Calculations on a dilute O substitutional on N (ON) in filled β-Mn-type Mo₃Pd₂N with DFT (r2SCAN) yield a dissolution energy at saturation of 0.98 eV and a ΔV of 0.8 Å³ per solute atom.
Calculations on a dilute solid solution of arsenic in hexagonal zirconium monophosphide with DFT (r2SCAN) (remark: it replaces P) yield a dissolution energy at saturation of 0.04 eV and a ΔV of 3.0 Å³ per solute atom.
Calculations on a dilute B solute on O's site in IrO2 (space group P42/mnm) with DFT (r2SCAN) yield a dissolution energy at saturation of 6.23 eV and a ΔV of 4.6 Å³ per solute atom.
With DFT (r2SCAN), we obtain for a dilute B substitutional on Si (BSi) in B20 manganese monosilicide a dissolution energy at saturation of 1.68 eV, a ΔV of -4.4 Å³ per solute atom and a magnetic moment of the solute atom of -0.2 μ_B.
With DFT (r2SCAN), we obtain for a dilute solid solution of gold in W₂C (ditungsten carbide) (space group Pbcn) (remark: it replaces W) a dissolution energy at saturation of 2.93 eV and a ΔV of 4.0 Å³ per solute atom.
Calculations on a dilute Te solute in Hf6CO (space group P-31c) with DFT (r2SCAN) (remark: it replaces Hf) yield a dissolution energy at saturation of 3.41 eV and a ΔV of 1.5 Å³ per solute atom.
With DFT (r2SCAN), we obtain for a dilute solid solution of calcium in Ti₅MoN₆ (space group C2/m) (remark: it replaces Ti) a dissolution energy at saturation of 1.03 eV and a ΔV of 6.8 Å³ per solute atom.
Calculations on a dilute solid solution of silicon in Ba₂In (space group Pnma) with DFT (r2SCAN) (remark: it replaces In) yield a dissolution energy at saturation of 0.16 eV and a ΔV of -10.3 Å³ per solute atom.